First-principles data

Within RPBE, Bi adatom at a close-packed Al(100) step (remark: the same calculation in r2SCAN+rVV10 missed its lab check on metal adatoms) is found to have an adsorption energy at the base of the step, with respect to an isolated atom (negative means binding) of -2.766 eV. Within RPBE, one Pd adatom at the A step of Au(111), the step with a square microfacet (remark: the same calculation in r2SCAN+rVV10 missed its lab check on metal adatoms) is found to have an adsorption energy at the base of the step, with respect to an isolated atom (negative means binding) of -2.796 eV. one Zr adatom at the A step of Ni(111), the step with a square microfacet was studied in RPBE (remark: the same calculation in r2SCAN+rVV10 missed its lab check on metal adatoms), where its adsorption energy at the base of the step, with respect to an isolated atom (negative means binding) equals -6.818 eV. Within RPBE, Sb adatom at a close-packed Ta(110) step (remark: not checked against measurements) is found to have an adsorption energy at the base of the step, with respect to an isolated atom (negative means binding) of -4.628 eV.